Computed values

SrAgZnAl2 [Imm2, #44] by BEEF-vdW → average volume per atom 22.3 A^3/atom
CaAgZn2Al [Imm2, #44] by GGA-PBEsol → average volume per atom 19.1 A^3/atom
W6GeSi2 [P-62m] by r²SCAN → average volume per atom 14.9 A^3/atom
InGa6P7 [Imm2], +1.6% biaxial strain in the (001) plane by GGA-PBEsol → average volume per atom 21.1 A^3/atom
ilmenite-type ZnSnO3 [R-3] by r²SCAN → average volume per atom 11.4 A^3/atom
Nb8AsP7 [Cmm2, #35] by HSE12s → average volume per atom 15.8 A^3/atom
Cd2HgSnS4 [Pmm2] by PET-OMat-S (machine-learned potential) → average volume per atom 28.3 A^3/atom
MgHg2S3 [P3m1, #156] by CAM-B3LYP → average volume per atom 25.0 A^3/atom